With r2SCAN meta-GGA, we obtain for a dilute W solute in D03 Fe3Co (#225) (remark: it replaces Co; with a chemical potential of -0.46 eV for the replaced atom) a solution energy referenced to the solute's elemental chemical potential of 0.79 eV.
With r2SCAN meta-GGA, we obtain for a dilute Si solute in O8 Ru3 Ti1 (#71) (remark: it replaces Ti; with a chemical potential of -7.78 eV for the replaced atom) a solution energy referenced to the solute's elemental chemical potential of -6.03 eV.
Calculations on a dilute Cr solute in TaSiAs (P4/nmm) with r2SCAN meta-GGA (remark: it replaces Ta; with a chemical potential of -1.39 eV for the replaced atom) yield a solution energy referenced to the solute's elemental chemical potential of 0.29 eV.
Calculations on a dilute Sb solute in Bi1 Gd2 O2 (#139) with r2SCAN meta-GGA (remark: it replaces Bi; with a chemical potential of -1.4 eV for the replaced atom) yield a solution energy referenced to the solute's elemental chemical potential of -1.59 eV.
Calculations on a dilute La substitutional on Pd in Pd3 S1 (#63) with r2SCAN meta-GGA (remark: with a chemical potential of -0.06 eV for the replaced atom) yield a solution energy referenced to the solute's elemental chemical potential of -2.65 eV.
Calculations on a dilute O substitutional on B in B4 Ca1 Co4 La1 (#123) with r2SCAN meta-GGA (remark: with a chemical potential of -0.79 eV for the replaced atom) yield a solution energy referenced to the solute's elemental chemical potential of -1.74 eV.
Calculations on a dilute Y solute in C54 titanium digermanide with r2SCAN meta-GGA (remark: it replaces Ti; with a chemical potential of -1.33 eV for the replaced atom) yield a solution energy referenced to the solute's elemental chemical potential of -0.53 eV.
Calculations on a dilute Ta solute in zirconium disilicide (#63) with r2SCAN meta-GGA (remark: it replaces Zr; with a chemical potential of -1.97 eV for the replaced atom) yield a solution energy referenced to the solute's elemental chemical potential of -0.61 eV.
Calculations on a dilute Sn solute in Cu2 Y1 (#74) with r2SCAN meta-GGA (remark: it replaces Cu; with a chemical potential of -0.25 eV for the replaced atom) yield a solution energy referenced to the solute's elemental chemical potential of -0.86 eV.
Calculations on a dilute Ta solute on Hf's site in AlB2-type HfB2 (P6/mmm) with r2SCAN meta-GGA (remark: with a chemical potential of -3.21 eV for the replaced atom) yield a solution energy referenced to the solute's elemental chemical potential of -2.19 eV.
Calculations on a dilute Pt solute in Ag4 Sb2 Sr1 (#166) with r2SCAN meta-GGA (remark: it replaces Ag; with a chemical potential of 0.0 eV for the replaced atom) yield a solution energy referenced to the solute's elemental chemical potential of -0.50 eV.
With r2SCAN meta-GGA, we obtain for a dilute Bi solute in Pt1 Sc3 Si3 (#62) (remark: it replaces Si; with a chemical potential of -1.2 eV for the replaced atom) a solution energy referenced to the solute's elemental chemical potential of 0.31 eV.
Calculations on a dilute Al solute in Ni3 Rh3 S8 (#166) with r2SCAN meta-GGA (remark: it replaces Ni; with a chemical potential of -0.58 eV for the replaced atom) yield a solution energy referenced to the solute's elemental chemical potential of -2.26 eV.
With r2SCAN meta-GGA, we obtain for a dilute Sc solute in La5Ir2 (C2/c) (remark: it replaces La; with a chemical potential of -0.07 eV for the replaced atom) a solution energy referenced to the solute's elemental chemical potential of -0.06 eV.
Calculations on a dilute Hf solute in SrNi2P2 (I4/mmm) with r2SCAN meta-GGA (remark: it replaces Ni; with a chemical potential of -0.71 eV for the replaced atom) yield a solution energy referenced to the solute's elemental chemical potential of -1.04 eV.
With r2SCAN meta-GGA, we obtain for a dilute Mn solute in cubic Laves phase lanthanum dialuminide (remark: it replaces Al; with a chemical potential of -0.69 eV for the replaced atom) a solution energy referenced to the solute's elemental chemical potential of -0.01 eV.
With r2SCAN meta-GGA, we obtain for a dilute Si solute in auricupride (Cu3Au) (remark: it replaces Au; with a chemical potential of -0.17 eV for the replaced atom) a solution energy referenced to the solute's elemental chemical potential of 0.11 eV.
With r2SCAN meta-GGA, we obtain for a dilute Cu solute in Pb3 Yb5 (#193) (remark: it replaces Pb; with a chemical potential of -0.84 eV for the replaced atom) a solution energy referenced to the solute's elemental chemical potential of 1.08 eV.
With r2SCAN meta-GGA, we obtain for a dilute Si solute in V3B2 (P4/mbm) (remark: it replaces B; with a chemical potential of -1.99 eV for the replaced atom) a solution energy referenced to the solute's elemental chemical potential of -0.54 eV.
With r2SCAN meta-GGA, we obtain for a dilute Ga solute in B6 Co21 Sc2 (#225) (remark: it replaces Sc; with a chemical potential of -1.66 eV for the replaced atom) a solution energy referenced to the solute's elemental chemical potential of -0.50 eV.
With r2SCAN meta-GGA, we obtain for a dilute Sr solute on Ta's site in δ-TaN (Fm-3m) (remark: with a chemical potential of -0.6 eV for the replaced atom) a solution energy referenced to the solute's elemental chemical potential of -1.41 eV.
Calculations on a dilute Mn solute in CsCl-type ScAu with r2SCAN meta-GGA (remark: it replaces Au; with a chemical potential of -1.28 eV for the replaced atom) yield a solution energy referenced to the solute's elemental chemical potential of 0.14 eV.
With r2SCAN meta-GGA, we obtain for a dilute Rh solute in Ta3GaC2 (P63/mmc) (remark: it replaces Ga; with a chemical potential of -0.29 eV for the replaced atom) a solution energy referenced to the solute's elemental chemical potential of 0.65 eV.
With r2SCAN meta-GGA, we obtain for a dilute Zr solute in B1 Ge2 Mn6 (#189) (remark: it replaces Mn; with a chemical potential of -0.09 eV for the replaced atom) a solution energy referenced to the solute's elemental chemical potential of -0.73 eV.